DFT results

We ran r²SCAN + transition-state theory with r²SCAN vibrations on Rh₂Si [No. 62] (Si excess of 0.2 at.%) (remark: this method missed its lab check on diffusion in compounds; a lower path may exist) and found that its activation energy for net-transport (non-tracer) diffusion of whole formula units along the c axis at 300 °C is 2.04 eV, its log10 of the mass-transport (not tracer) diffusion coefficient of whole formula units in cm²/s at 100 °C along the c axis is -30.1, its log10 of the mass-transport (not tracer) diffusion coefficient of whole formula units in cm²/s at 300 °C along the c axis is -20.5, its log10 of the mass-transport (not tracer) diffusion coefficient of whole formula units in cm²/s at 400 °C along the c axis is -17.8, its D_0 for net transport of whole formula units (not tracer), ∥ c is 0.003 cm²/s and its pressure-derived activation volume V_a of the formula-unit mass-transport diffusivity (non-tracer), along [001] is 0.90 atomic volumes.
When Re₂Al [No. 139] (Al excess of 0.2 at.%) is calculated with r²SCAN + transition-state theory with r²SCAN vibrations (remark: this method missed its lab check on diffusion in compounds; the path's top is no true saddle, so the barrier is a little low; a lower path may exist), the activation energy for net-transport (non-tracer) diffusion of whole formula units along the c axis at 300 °C is 6.02 eV, the log10 of the mass-transport (not tracer) diffusion coefficient of whole formula units in cm²/s at 100 °C along the c axis is -81.7, the log10 of the mass-transport (not tracer) diffusion coefficient of whole formula units in cm²/s at 300 °C along the c axis is -53.4, the log10 of the mass-transport (not tracer) diffusion coefficient of whole formula units in cm²/s at 400 °C along the c axis is -45.5, the D_0 for net transport of whole formula units (not tracer), ∥ c is 0.4 cm²/s and the pressure-derived activation volume V_a of the formula-unit mass-transport diffusivity (non-tracer), along [001] is 0.86 atomic volumes.
When Ti₅Si₃ [No. 193] (at stoichiometry) is calculated with RPBE + transition-state theory with r²SCAN vibrations (remark: the same calculation in r2SCAN missed its lab check on diffusion in compounds; a lower path may exist), the E_a(D_f.u., ⊥ c, 300 °C) for net transport of whole formula units, non-tracer is 5.80 eV, the base-10 logarithm of the in-plane (basal) formula-unit diffusion coefficient for net, non-tracer transport, in cm²/s, at 100 °C is -75.7, the base-10 logarithm of the in-plane (basal) formula-unit diffusion coefficient for net, non-tracer transport, in cm²/s, at 300 °C is -48.4 and the base-10 logarithm of the in-plane (basal) formula-unit diffusion coefficient for net, non-tracer transport, in cm²/s, at 400 °C is -40.8.
When Al5W [P6322] (stoichiometric crystal) is calculated with RPBE + transition-state theory with r²SCAN vibrations (remark: the same calculation in r2SCAN missed its lab check on diffusion in compounds; a lower path may exist), the E_a(D_f.u., ⊥ c, 300 °C) for net transport of whole formula units, non-tracer is 4.48 eV, the base-10 logarithm of the in-plane (basal) formula-unit diffusion coefficient for net, non-tracer transport, in cm²/s, at 100 °C is -58.8, the base-10 logarithm of the in-plane (basal) formula-unit diffusion coefficient for net, non-tracer transport, in cm²/s, at 300 °C is -37.7 and the base-10 logarithm of the in-plane (basal) formula-unit diffusion coefficient for net, non-tracer transport, in cm²/s, at 400 °C is -31.8.
When Al₂Ca [No. 227] (at stoichiometry) is calculated with r²SCAN + transition-state theory with r²SCAN vibrations (remark: this method missed its lab check on diffusion in compounds; a lower path may exist), the E_a(D_f.u., 300 °C) for net transport of whole formula units, non-tracer is 2.16 eV, the log10 of the mass-transport (not tracer) diffusion coefficient of whole formula units in cm²/s at 100 °C is -30.7, the log10 of the mass-transport (not tracer) diffusion coefficient of whole formula units in cm²/s at 300 °C is -20.5, the log10 of the mass-transport (not tracer) diffusion coefficient of whole formula units in cm²/s at 400 °C is -17.7, the frequency factor D_0 for net diffusion of complete formula units, not tracer diffusion is 0.03 cm²/s and the formula-unit diffusion activation volume for net mass transport, not tracer diffusion is 1.50 atomic volumes.
When Ta₂Si [No. 140] (Ta excess of 0.2 at.%) is calculated with r²SCAN + transition-state theory with r²SCAN vibrations (remark: this method missed its lab check on diffusion in compounds; a lower path may exist), the E_a(D_f.u., ⊥ c, 300 °C) for net transport of whole formula units, non-tracer is 6.50 eV, the base-10 logarithm of the in-plane (basal) formula-unit diffusion coefficient for net, non-tracer transport, in cm²/s, at 100 °C is -88.2, the base-10 logarithm of the in-plane (basal) formula-unit diffusion coefficient for net, non-tracer transport, in cm²/s, at 300 °C is -57.6, the base-10 logarithm of the in-plane (basal) formula-unit diffusion coefficient for net, non-tracer transport, in cm²/s, at 400 °C is -49.1, the pre-exponential factor of the net-transport (non-tracer) diffusion coefficient of whole formula units in the basal plane is 0.3 cm²/s and the activation volume of the effective mass-transport diffusion coefficient of complete formula units, non-tracer, ⊥ c is 0.81 atomic volumes.
We ran RPBE + transition-state theory with r²SCAN vibrations on ScSi [Cmcm] (0.2 at.% excess Si) (remark: the same calculation in r2SCAN missed its lab check on diffusion in compounds; a lower path may exist) and found that its activation energy for net-transport (non-tracer) diffusion of whole formula units along the b axis at 300 °C is 3.31 eV, its log10[D_f.u. (cm² s⁻¹)] for net mass transport, not tracer diffusion, at 100 °C, ∥ b is -46.3, its log10[D_f.u. (cm² s⁻¹)] for net mass transport, not tracer diffusion, at 300 °C, ∥ b is -30.8 and its log10[D_f.u. (cm² s⁻¹)] for net mass transport, not tracer diffusion, at 400 °C, ∥ b is -26.5.
When Os₂Al₃ [No. 139] (Al excess of 0.2 at.%) is calculated with PBEsol + transition-state theory with r²SCAN vibrations (remark: the same calculation in r2SCAN missed its lab check on diffusion in compounds; a lower path may exist; uses lower magnetic states in which it wasn't relaxed), the E_a(D_f.u., ⊥ c, 300 °C) for net transport of whole formula units, non-tracer is 3.68 eV, the base-10 logarithm of the in-plane (basal) formula-unit diffusion coefficient for net, non-tracer transport, in cm²/s, at 100 °C is -50.4, the base-10 logarithm of the in-plane (basal) formula-unit diffusion coefficient for net, non-tracer transport, in cm²/s, at 300 °C is -33.9 and the base-10 logarithm of the in-plane (basal) formula-unit diffusion coefficient for net, non-tracer transport, in cm²/s, at 400 °C is -29.0.
When HfAl [Cmcm] (0.2 at.% excess Al) is calculated with r²SCAN + transition-state theory with r²SCAN vibrations (remark: this method missed its lab check on diffusion in compounds; a lower path may exist), the activation energy for net-transport (non-tracer) diffusion of whole formula units along the b axis at 300 °C is 4.27 eV, the log10[D_f.u. (cm² s⁻¹)] for net mass transport, not tracer diffusion, at 100 °C, ∥ b is -60.5, the log10[D_f.u. (cm² s⁻¹)] for net mass transport, not tracer diffusion, at 300 °C, ∥ b is -40.4, the log10[D_f.u. (cm² s⁻¹)] for net mass transport, not tracer diffusion, at 400 °C, ∥ b is -34.8, the frequency factor of the diffusion coefficient for net transport of entire formula units in the b direction (not tracer diffusion) is 0.001 cm²/s and the diffusional activation volume, net transport of stoichiometric formula units rather than tracer, b direction is 0.92 atomic volumes.
We ran RPBE + transition-state theory with r²SCAN vibrations on HfSi [Pnma] (stoichiometric crystal) (remark: the same calculation in r2SCAN missed its lab check on diffusion in compounds; a lower path may exist) and found that its activation energy for net-transport (non-tracer) diffusion of whole formula units along the b axis at 300 °C is 5.14 eV, its log10[D_f.u. (cm² s⁻¹)] for net mass transport, not tracer diffusion, at 100 °C, ∥ b is -69.3, its log10[D_f.u. (cm² s⁻¹)] for net mass transport, not tracer diffusion, at 300 °C, ∥ b is -45.1 and its log10[D_f.u. (cm² s⁻¹)] for net mass transport, not tracer diffusion, at 400 °C, ∥ b is -38.4.
When Al₃Y [No. 194] (Y excess of 0.2 at.%) is calculated with r²SCAN + transition-state theory with r²SCAN vibrations (remark: this method missed its lab check on diffusion in compounds; a lower path may exist), the E_a(D_f.u., ⊥ c, 300 °C) for net transport of whole formula units, non-tracer is 3.00 eV, the base-10 logarithm of the in-plane (basal) formula-unit diffusion coefficient for net, non-tracer transport, in cm²/s, at 100 °C is -41.7, the base-10 logarithm of the in-plane (basal) formula-unit diffusion coefficient for net, non-tracer transport, in cm²/s, at 300 °C is -27.5, the base-10 logarithm of the in-plane (basal) formula-unit diffusion coefficient for net, non-tracer transport, in cm²/s, at 400 °C is -23.6, the pre-exponential factor of the net-transport (non-tracer) diffusion coefficient of whole formula units in the basal plane is 0.07 cm²/s and the activation volume of the effective mass-transport diffusion coefficient of complete formula units, non-tracer, ⊥ c is 0.93 atomic volumes.
We ran r²SCAN + transition-state theory with r²SCAN vibrations on YSi [No. 63] (at stoichiometry) (remark: this method missed its lab check on diffusion in compounds; a lower path may exist) and found that its activation energy for net-transport (non-tracer) diffusion of whole formula units along the c axis at 300 °C is 4.24 eV, its log10 of the mass-transport (not tracer) diffusion coefficient of whole formula units in cm²/s at 100 °C along the c axis is -57.5, its log10 of the mass-transport (not tracer) diffusion coefficient of whole formula units in cm²/s at 300 °C along the c axis is -37.5, its log10 of the mass-transport (not tracer) diffusion coefficient of whole formula units in cm²/s at 400 °C along the c axis is -32.0, its D_0 for net transport of whole formula units (not tracer), ∥ c is 0.6 cm²/s and its pressure-derived activation volume V_a of the formula-unit mass-transport diffusivity (non-tracer), along [001] is 1.18 atomic volumes.
When Al₂Y [No. 227] (Al excess of 0.2 at.%) is calculated with r²SCAN + transition-state theory with r²SCAN vibrations (remark: this method missed its lab check on diffusion in compounds; a lower path may exist), the E_a(D_f.u., 300 °C) for net transport of whole formula units, non-tracer is 2.13 eV, the log10 of the mass-transport (not tracer) diffusion coefficient of whole formula units in cm²/s at 100 °C is -35.7, the log10 of the mass-transport (not tracer) diffusion coefficient of whole formula units in cm²/s at 300 °C is -25.7, the log10 of the mass-transport (not tracer) diffusion coefficient of whole formula units in cm²/s at 400 °C is -22.8, the frequency factor D_0 for net diffusion of complete formula units, not tracer diffusion is 1e-07 cm²/s and the formula-unit diffusion activation volume for net mass transport, not tracer diffusion is 1.15 atomic volumes.
When PtAl [No. 198] (Pt excess of 0.2 at.%) is calculated with r²SCAN + transition-state theory with r²SCAN vibrations (remark: this method missed its lab check on diffusion in compounds; a lower path may exist), the E_a(D_f.u., 300 °C) for net transport of whole formula units, non-tracer is 1.85 eV, the log10 of the mass-transport (not tracer) diffusion coefficient of whole formula units in cm²/s at 100 °C is -29.3, the log10 of the mass-transport (not tracer) diffusion coefficient of whole formula units in cm²/s at 300 °C is -20.4, the log10 of the mass-transport (not tracer) diffusion coefficient of whole formula units in cm²/s at 400 °C is -18.0, the frequency factor D_0 for net diffusion of complete formula units, not tracer diffusion is 8e-05 cm²/s and the formula-unit diffusion activation volume for net mass transport, not tracer diffusion is 0.83 atomic volumes.